Computed values

Pt5SnSb (P4/mmm, no. 123), Pb_Sb, 1/4 substitution / DFT (r2SCAN) / substitution energy 0.73 eV
Pd2B (Pnnm, no. 58), Ga_B, 1/8 substitution / DFT (PBEsol) / substitution energy 0.75 eV
hexagonal Ti5Si3, Al_Si, 1/18 substitution / DFT (r2SCAN) / substitution energy 1.36 eV
Cd3ZnS3Se (Amm2, no. 38), Au_Cd (next to 2 S and 2 Se), 1/12 substitution / r2SCAN+D4 (remark: doubtful: it includes the strain energy of another functional's geometry) / substitution energy 2.25 eV
D019 MoCo3, Cd_Mo, 1/6 substitution / PET-OMat-S (machine-learned potential) / substitution energy 2.02 eV
HfNiAl5 (P4/mmm), Zr substituting for Hf, 1 in 4 / DFT (r2SCAN) / substitution energy -0.40 eV
HfNbTi3C5 (I4mm, no. 107), Y_Hf, 1/5 substitution / PET-MAD-S 1.6 (machine-learned potential) / substitution energy 2.66 eV
fcc Ag, In_Ag, 1/27 substitution / DFT (r2SCAN) / substitution energy -0.15 eV